At the PBEsol level, Zn2MgTe3 (No. 156) (remark: without LO-TO splitting) shows a top optical phonon of 293 cm⁻¹. At the PET-OMat-S (machine-learned potential) level, Ni8PdPtFe2 (No. 10) shows a lowest optical phonon at the zone centre (negative if imaginary) of 79.13 cm⁻¹. According to PBEsol, WTiRu2O8 (P2/m) (+0.75% uniaxial strain along [001]) has a volume of 10.6 Å³ per atom. At the PET-OMat-S (machine-learned potential) level, MoSiC2 (No. 186) ((10-10) in-plane biaxial strain of -1%) shows an energy relative to the unstrained cell of 2.632 meV/atom and a mean in-plane stress, positive in tension of -3.453 GPa. At the PET-OMat-S (machine-learned potential) level, magnesium zirconium trioxide (MgZrO3) (No. 140) shows a volume of 12.7 Å³ per atom. In experiments on GaP0.5As0.5 (alloy, F-43m), the smallest direct gap is 2.04 eV (polycrystal, 1e+17 carriers per cm³, 300 K, electroreflectance). At the PBE+D3 level, Ga2PAs (No. 156) shows a theoretical smallest direct gap of 0.783 eV. According to HSE06, VTi2S2Se4 (No. 156) has a largest spin moment on one atom of 1.357 μB. According to PET-OMat-S (machine-learned potential), GePbCSn (P3m1) has an energy of formation of 0.85 eV per atom. According to rev-vdW-DF2, Al5CuNi3Ru (No. 99) (under +2.4% shear between [100] and [001]) has a density of states within about 0.2 eV of the Fermi level of 0.328 states/eV per atom, an energy relative to the unstrained cell of 2.216 meV/atom and a shear stress of 2.416 GPa. At the GFN1-xTB (tight binding) level, SnSi4C5 (No. 156) ((0001) in-plane biaxial strain of +0.75%) shows an energy relative to the unstrained cell of 1.973 meV/atom and a mean in-plane stress, positive in tension of 3.580 GPa. In the lab, BN (F-43m) shows a = 3.616 Å (cubic, 300 K) and a density of 3.5 g/cm³ (cubic, 298 K). At the PBE level, c-boron nitride shows a lattice constant a of 3.624 Å, a density of 3.464 g/cm³ and a mean distance to the nearest neighbour of 1.569 Å. According to mBJ, TaBiCa2O6 (No. 25) (remark: doubtful) has a hole mass (harmonic mean over directions) of 1.287 m_e.